Compound; Space group; Theory; Result
monoclinic C6HO6N3Br2; C2; r2SCAN+D4; magnetic moment 0.00 μB/atom
trigonal TaNSe; P3m1; r2SCAN+rVV10; formation energy -0.98 eV/atom
TiMnH7; R3m; PBE; "density 3.30 g/cm³; energy above competing phases 138 meV/atom; cohesive energy 2.82 eV/atom"
cubic Eu3AsBr3; Pm-3m; r2SCAN+rVV10; volume 32.1 Å³/atom